First-principles data

| Compound | Space group | Case | Theory | Remark | Result |
|---|---|---|---|---|---|
| Pd2Au6Al | - | (100) thin film, about 14 Å thick (on the ordered crystal's own axes), with Cu for the outermost Au | GGA-PBEsol | - | mean nearest-neighbor separation 2.622 angstrom; geometric thickness (center to center of the outermost atoms) 11.90 angstrom; minimum distance d_min from a substitution site to any atom in the rest of the slab 2.549 angstrom |
| orthorhombic LaTiO3 | Pnma | Sc substituting for La, 1 in 8 | OFR2 | doubtful: it includes the strain energy of another functional's geometry | substitutional energy 1.5 eV |
| FeNi6Ga | P4/mmm | neutral Ni vacancy (next to 4 Ga and 8 Ni), 32-atom cell, from the pure elements | PET-OMat-S (machine-learned potential) | - | formation enthalpy 1.2 eV |
| NiAgCu4Al2 | R3m | neutral antisite Al on the Cu sublattice (next to 3 Ag, 6 Al, 2 Cu and 3 Ni), 32-atom cell, from the pure elements | SevenNet-l3i5 (machine-learned potential) | - | formation enthalpy -0.6 eV |